Task: estimate the HSE06 result for the v$_\text{O}$-Ta$_\text{Zr}$ complex in monoclinic zirconia (charge 0, spin 1/2, on the O site with 4 Zr at a mean 2.21 Å, about C1 symmetry, nucleus: Zr with 7 O at 2.04 to 2.27 Å, 3.58 Å from the atom with the most spin) (remark: hardly checked against measurements for such a metal; the isotropic part is numerically unsure by about 3 MHz; the isotropic part lacks core polarization).
Answer: principal ⁹¹Zr hyperfine value (smallest in size) -4.72 MHz, principal ⁹¹Zr hyperfine value (middle in size) -5.75 MHz and principal ⁹¹Zr hyperfine value (largest in size) -6.40 MHz

Q: What does HSE06 give for Gd$_\text{Si}$ in hafnon (hafnium silicate) (remark: a charge may not be stable; not checked against measurements)?
A: The zero phonon line (electron capture at charge 0) is 5.33 eV, the relaxation energy (electron capture at charge 0) is 1.64 eV, the mean phonon energy (electron capture at charge 0) is 89 meV, the lower bound on the Huang Rhys factor (electron capture at charge 0) is 18.5, the classical barrier to nonradiative capture (electron capture at charge 0) is 2.06 eV and the emission peak if radiative (electron capture at charge 0) is 3.68 eV.

Task: estimate the r2SCAN+rVV10 result for adsorbed SiH$_{2}$Cl$_{2}$ on a bare α-Al$_{2}$O$_{3}$ (1-102) surface (coverage 0.82 per nm², intact).
Answer: net Bader charge on the adsorbate -0.03 e and vacuum level shift on adsorption 0.32 eV

Q: What does rev-vdW-DF2 give for atomic I adsorbed on Si-terminated tetragonal WSi2(112) precovered with 14.5 F per nm² (1.24 nm² cell) (remark: this method missed its lab check on clean surfaces; the surface itself rearranges; the layer rearranges into a higher form than its reference, and a lower one may exist; an adsorbed state may be short-lived; the layer has a lower arrangement that the search missed; may include a further rebuilding of the surface)?
A: The adsorption energy (negative if bound) is -1.86 eV and the change in adsorption energy from the clean surface (positive if weaker) is 0.89 eV.

Q: What does HSE06 on r2SCAN geometries give for an In atom (bonded to 6 O; 3.89 Å from the defect) at an O vacancy holding one H (charge -1; as H on metal; the missing O was bonded to 3 In; nearest metals In at 1.8 Å, In at 2.1 Å, In at 2.4 Å, In at 3.4 Å and In at 3.6 Å) in amorphous indium-zinc oxide (5:1 In:Zn) (remark: such values missed their lab check, which had only other elements; a learned potential made the glass; it may ionize in a larger cell; metals trap two of the electrons, and in HSE06 such forms are almost never as stable as charge +1; the sign means little, as η is near 1)?
A: The quadrupole coupling C_Q of ¹¹⁵In is 145 MHz.

Task: estimate the HSE06+D3(BJ) result for an O vacancy with added F near the interface of amorphous Al$_{2}$O$_{3}$ on monolayer WSe$_{2}$ (1.7 Å into the amorphous Al2O3 from interface 1) (remark: one site in one model; a lower structure may be missing; not checked against measurements).
Answer: binding energy (positive if bound) relative to interstitial F 4.1 Å into the amorphous Al2O3 (Fermi level at the VBM of monolayer WSe2) 3.94 eV

Q: What does LAK on r2SCAN geometries give for an O atom (bonded to 3 Ga at 1.86 to 1.89 Å) in amorphous gallium-zinc oxide (2:1 Ga:Zn) (defect-free, quenched sample 5) (remark: such values missed their lab check; a learned potential made the glass)?
A: The quadrupole coupling C_Q of ¹⁷O is 5.14 MHz.

Task: estimate the TASK on r2SCAN geometries result for GaSb (space group F-43m) doped with 2.7×10²⁰ cm⁻³ C occupying 1.56% of the Sb sublattice (periodic array of neutral dopants, at the undoped r2SCAN+rVV10 lattice, no spin-orbit coupling) (remark: not checked against measurements).
Answer: dopant scattering potential for holes (rms matrix element times cell volume, between states 0.45 Å⁻¹ apart and 0.22 eV from the band edge) 18 eV Å³

Task: estimate the RPBE on rescaled r2SCAN geometries result for the Si_Mo-C_i pair in Mo (molybdenum) in Im-3m (108-site supercell, 3.54 Å apart, sharing 2 host neighbours, C beside 6 Mo) (remark: not checked against measurements; the interaction reaches far, so further shells and periodic images may matter).
Answer: binding energy (positive if they attract) 0.090 eV

Q: What does r2SCAN give for an O atom (bonded to 2 Ga and 2 Zn; 3.80 Å from the defect) at an O vacancy with one H 2.5 Å away (charge -1; as H on metal; the missing O was bonded to 2 In, 1 Ga and 1 Zn; the metals nearest to the vacant site are In at 1.8 Å, In at 1.9 Å, Ga at 2.3 Å, Zn at 2.5 Å and Zn at 3.7 Å) in amorphous mixed oxide of indium, gallium and zinc in the atomic proportions 1:3:2 (remark: not checked against measurements; a learned potential made the glass; metals trap two of the electrons, and in HSE06 such forms are almost never as stable as charge +1; without the cell's charged background, about 0.2 eV higher per unit of positive charge; with the core hole its sign may differ)?
A: The initial-state O 1s binding-energy shift (relative to its element's mean in the defect-free film) is 0.42 eV and the initial-state O 1s binding-energy shift (relative to the same atom without the defect) is 0.14 eV.

Q: What does rev-vdW-DF2 on r2SCAN+rVV10 geometries give for the reaction Al-N + H2S → Al-SH + H-N of one molecule with one Al-N bond in amorphous AlN (at one 1.84 Å bond picked for a low transition state, with the attacked Al bonded to 4 N, and the leaving N to 4 Al at angles of 87°, 119° and 125° to the bond) (remark: the same calculation in r2SCAN+rVV10 missed its lab check on reaction energies; a learned potential made the glass; other bonds change too; the search is unsure in glasses with a metal; the attacked bond doesn't fully break)?
A: The reaction energy (from the free gas and the empty glass, negative if favourable) is 0.65 eV.

Task: estimate the rev-vdW-DF2 on r2SCAN+rVV10 geometries result for the reaction Ge-S + HCl → Ge-Cl + H-S of one molecule with one Ge-S bond in amorphous GeS2 (at one 2.27 Å bond picked as typical, with the attacked Ge bonded to 4 S, and the leaving S to 2 Ge at an angle of 82° to the bond) (remark: barely checked against measurements; a learned potential made the glass; probably about 0.2 eV too low, to judge by coupled cluster on molecules; a higher saddle may lie on the way).
Answer: transition-state energy (relative to the free gas and the empty glass) 0.73 eV and activation barrier (from the molecule's lowest state beside the bond) 1.06 eV